Simulation summary

| crystal | space group | system | method | remark | result | measured |
|---|---|---|---|---|---|---|
| monoclinic MgAl2Se2S2 | #5 | (1+1) SL | HSE06 | - | mean interatomic distance between selenium and its 3 nearest neighbouring atoms 2.452 Å; mean interatomic distance between sulfur and its 3 nearest neighbouring atoms 2.333 Å | - |
| cubic HfFeIrAl | #216 | - | GGA-PBEsol | - | formation enthalpy -0.77 eV/atom | - |
| zinc-blende Si0.5Ge0.5 | - | - | r²SCAN | - | a 5.544 Å; density 3.927 g/cm³; mean NN distance 2.400 Å; mean interatomic distance between germanium and its 4 nearest neighbouring atoms 2.400 Å | - |
| cubic Ta6RhSb | #200 | (1+1) SL | HSE06 | - | calculated VBM–CBM gap 0.00 eV | - |
| tetragonal TaVSi4 | #123 | (1+1) SL | r²SCAN | - | mean atomic volume 13.6 Å³ per atom | - |
| PtPdCo3 | Imm2 | - | OFR2 | - | density of electronic states g(E) within roughly 0.4 eV on either side of the Fermi level 0.964 states/eV per atom; spin polarisation in the vicinity of the Fermi level -60.47 %; largest local magnetic moment (spin contribution) 1.892 μ_B | - |
| tetragonal Zr2Rh | #139 | - | r²SCAN | - | density of electronic states g(E) within roughly 0.4 eV on either side of the Fermi level 0.756 states/eV per atom | - |
| rhombohedral Cd3MgSe2S2 | #160 | (2+2) SL | r2SCAN+D4 | - | CBM effective mass 0.15 m₀ | - |
| HfTiCo2Pd2In2 | P4mm | 1 + 1 superlattice | PET-OMat-S (machine-learned potential) | - | formation enthalpy -0.45 eV/atom | - |
| orthorhombic Nb2Al3Pt3 | #59 | (2+2) SL | GGA-PBEsol | - | mean atomic volume 15.5 Å³ per atom | - |
| tetragonal InSn | #123 | (1+1) SL | PET-OMat-S (machine-learned potential) | - | mean atomic volume 27.8 Å³ per atom | - |
| tetragonal KCuC2 | #131 | - | r²SCAN | doubtful | direction-averaged hole mass mh (harmonic mean) 1.018 m₀ | - |
| InBiTe2 | R-3m | - | GGA-PBEsol | - | arithmetic mean of the Voigt and Reuss shear moduli 22.82 GPa; VRH-averaged elastic modulus E 56.96 GPa; elastic constant C11 70.25 GPa; elastic constant C12 17.66 GPa; elastic constant C13 29.09 GPa; elastic constant C33 48.42 GPa | - |
| cubic Ba2RuNbO6 | #225 | - | r²SCAN | - | density 7.041 g/cm³; mean NN distance 2.178 Å; a 8.106 Å; mean interatomic distance between barium and its 12 nearest neighbouring atoms 2.866 Å | - |
| trigonal TiNb | #164 | (2+2) SL | PET-MAD-S 1.6 (machine-learned potential) | - | mean atomic volume 18.2 Å³ per atom | - |
| zircon-type lutetium orthovanadate | - | - | GGA-PBEsol | doubtful | direction-averaged hole mass mh (harmonic mean) 6.735 m₀ | - |
| tetragonal Li4Ni | #139 | - | GGA-PBEsol | - | density 1.898 g/cm³; mean NN distance 2.571 Å; a 2.647 Å; lattice constant c 21.60 Å; mean interatomic distance between lithium and its 12 nearest neighbouring atoms 2.853 Å | - |
| tetragonal Ca2Cu2BiSb | #115 | (1+1) SL | GGA-PBEsol | - | formation enthalpy -0.56 eV/atom | - |
| triclinic In2H2SeS | #1 | (1+1) SL | HSE06+D3 | - | mean atomic volume 23.9 Å³ per atom | - |
| hexagonal BaSrAu2Si2 | #187 | (2+2) SL | HSE06 | doubtful: it includes the strain energy of another functional's geometry | formation enthalpy -0.59 eV/atom | - |
| orthorhombic In3Ga3P4As2 | #21 | (1+1) SL | GGA-PBEsol | - | mean atomic volume 23.5 Å³ per atom | - |
| monoclinic Y2Hf4C3N3 | #13 | (2+2) SL | PET-OMat-S (machine-learned potential) | - | bulk modulus 205 GPa | - |
| bcc tungsten | - | - | PET-OMAD-S (machine-learned potential) | - | arithmetic mean of the Voigt and Reuss shear moduli 118.9 GPa; VRH-averaged elastic modulus E 314.4 GPa; elastic constant C11 439.1 GPa; elastic constant C12 222.5 GPa; elastic constant C44 126.6 GPa; Poisson's ratio (Voigt–Reuss–Hill average) 0.322 | shear modulus 150 GPa (soft), Young's modulus 400 GPa (bcc), C11 522.39 GPa (cubic, single crystal, 297 K), C12 203 GPa (bcc, single crystal), C44 160.6 GPa (single crystal), Poisson's ratio 0.28 (bcc) |
| MnCo3Ga2 | Cmmm | - | LDA | - | density of electronic states g(E) within roughly 0.4 eV on either side of the Fermi level 0.715 states/eV per atom; spin polarisation in the vicinity of the Fermi level 36.89 %; largest local magnetic moment (spin contribution) 2.721 μ_B | - |